First-principles data

formula  symmetry  theory  remark  onset of direct absorption at 1 per μm [eV]  calculated onset above band gap [eV]  onset of direct absorption at 10 per μm [eV]  direct absorption at 589 nm [per μm]  efficiency of an ideal solar cell 0.5 μm thick by direct absorption [%]
Hg1 Np1 O8 Te2  C2/m  r²SCAN+rVV10 shifted to the HSE06 gap  -  4.51  1.00  5.13  0.00  0.0
C₁₂H₈Br₂O₄S₂  C2/c  r²SCAN+rVV10 shifted to the HSE06 gap  -  3.12  0.38  3.14  0.00  2.5
C₁₀H₁₂Br₆N₄O  Fdd2  r²SCAN+rVV10 shifted to the HSE06 gap  -  4.52  0.01  4.65  0.00  0.0
C₁₄H₁₁Cl₂N  P2₁  r²SCAN+rVV10 shifted to the HSE06 gap  -  3.06  0.00  3.06  0.00  4.0
Ag2 Ca1 O6 Se2  C2/m  r²SCAN shifted to the HSE06 gap  -  3.78  0.18  4.55  0.00  0.3
Cl7 N1 P1 Ta1  P2₁/c  r²SCAN+rVV10 shifted to the HSE06 gap  -  4.45  0.03  4.67  0.00  0.0
Ba1 Cr2 O14 P4  P-1  r²SCAN+U shifted to the HSE06 gap  -  5.21  0.04  6.54  0.00  0.0
Cu2CoB2O6  P21/c  r²SCAN+U shifted to the HSE06 gap  -  3.17  0.06  3.31  0.00  3.0
lanthanum nickel manganese oxide  C2/m  r²SCAN+U shifted to the HSE06 gap  -  3.35  0.73  3.39  0.00  1.5
Br2 I4 Pa1 Rb2  C2/m  r²SCAN+rVV10 shifted to the HSE06 gap  -  4.25  0.98  5.39  0.00  0.0
Al1 F6 Ir1  R-3  r²SCAN shifted to the HSE06 gap  -  4.68  0.12  4.84  0.00  0.0
Sr2PbCl6  P42/mnm  r²SCAN shifted to the HSE06 gap + SOC  -  4.63  0.00  4.63  0.00  0.0
Li14 Mn2 Se9  P-3  r²SCAN shifted to the HSE06 gap  -  3.87  0.32  4.65  0.00  0.2
Li2 O6 Pb1 U1  R3  r²SCAN shifted to the HSE06 gap  -  3.20  0.36  3.71  0.00  2.4
K3SmAs2S8  C2/c  r²SCAN+rVV10 shifted to the HSE06 gap  4f levels left out  3.19  0.43  3.58  0.00  2.8
Cl6 La1 Np1  P-6  r²SCAN+rVV10 shifted to the HSE06 gap  -  3.92  0.02  6.38  0.00  0.0
Cd₂CP₂O₆Cl₂·5H₂O  P-1  r²SCAN+rVV10 shifted to the HSE06 gap  -  6.14  0.49  7.02  0.00  0.0
Fr3 H7 Os1  Fmm2  r²SCAN shifted to the HSE06 gap  -  3.47  0.51  3.74  0.00  1.5
CuC4N10H10Cl2  P-1  r²SCAN+rVV10 shifted to the HSE06 gap  -  3.49  0.16  5.22  0.00  0.4
C₁₂H₁₀Br₂O₆  P2₁/c  r²SCAN+rVV10 shifted to the HSE06 gap  -  2.92  0.12  3.39  0.00  5.1
Ag1 Co1 Cr1 F6  P-31c  r²SCAN+U shifted to the HSE06 gap  -  4.86  0.15  4.93  0.00  0.0
Ga1 La1 O8 V2  P-3m1  r²SCAN shifted to the HSE06 gap  -  5.14  0.25  5.22  0.00  0.0
B2 Cl8 K1 Tl1  R-3  r²SCAN shifted to the HSE06 gap + SOC  -  5.96  0.06  5.98  0.00  0.0
Er1 O4 Tb1  Cm  r²SCAN shifted to the HSE06 gap  4f levels left out  5.99  0.27  6.11  0.00  0.0